Simulation summary

DFT-r2SCAN run on diamond cubic Si, Te on a lattice site (Te_Si), total magnetic moment 0 μB for q = +2 and 1 μB for q = +1 (remark: such values missed their lab check) finished: E(q = +2, R_eq of q = +1) − E(q = +2, R_eq of q = +2) = 0.03 eV, Huang-Rhys parameter for charge state +2, from the relaxed geometry of charge state +1 = 0.66, effective phonon energy ħΩ in charge state +2, along the +2/+1 configuration coordinate = 38 meV, E(q = +1, R_eq of q = +2) − E(q = +1, R_eq of q = +1) = 0.02 eV, Huang-Rhys parameter for charge state +1, from the relaxed geometry of charge state +2 = 0.65, effective phonon energy ħΩ in charge state +1, along the +2/+1 configuration coordinate = 36 meV
DD-r2SCAN run on beta-Si3N4, interstitial Ir (Ir_i), total magnetic moment 0 μB for q = -1 and 1 μB for q = -2 (remark: one charge is never the lowest (negative U); such values missed their lab check) finished: E(q = -1, R_eq of q = -2) − E(q = -1, R_eq of q = -1) = 1.63 eV, Huang-Rhys parameter for charge state -1, from the relaxed geometry of charge state -2 = 75, effective phonon energy ħΩ in charge state -1, along the -1/-2 configuration coordinate = 19 meV, E(q = -2, R_eq of q = -1) − E(q = -2, R_eq of q = -2) = 1.60 eV, Huang-Rhys parameter for charge state -2, from the relaxed geometry of charge state -1 = 73, effective phonon energy ħΩ in charge state -2, along the -1/-2 configuration coordinate = 19 meV